Computed values

[Mn(NH₃)₃(H₂O)₃]2+ cation in aqueous media, octahedral, S = 5/2; B3LYP-D4/C-PCM with 12 explicit outer waters; average bond distance between manganese and ammine nitrogen 2.261 Å; average Mn–OH₂ bond length 2.271 Å; nHB donated to outer-shell waters 8; hydrogen-bond number NHB (donor: outer waters, acceptor: solute) 2
[Mn(NH₃)₆]2+ cation in aqueous media, octahedral, S = 5/2; B3LYP-D4/C-PCM with 12 explicit outer waters; average bond distance between manganese and ammine nitrogen 2.300 Å; nHB donated to outer-shell waters 5; hydrogen-bond number NHB (donor: outer waters, acceptor: solute) 0.00
[Mn(NH₃)₂(H₂O)₄]³⁺ in aqueous solution, high-spin octahedral, S = 2; B3LYP-D4/C-PCM with 12 explicit outer waters; average bond distance between manganese and ammine nitrogen 2.027 Å; average Mn–OH₂ bond length 2.107 Å; nHB donated to outer-shell waters 12; hydrogen-bond number NHB (donor: outer waters, acceptor: solute) 3
aqueous [Mn(NH3)(H2O)5]²⁺, octahedral, sextet; B3LYP-D4/C-PCM with 12 explicit outer waters; average bond distance between manganese and ammine nitrogen 2.246 Å; average Mn–OH₂ bond length 2.244 Å; nHB donated to outer-shell waters 10; hydrogen-bond number NHB (donor: outer waters, acceptor: solute) 3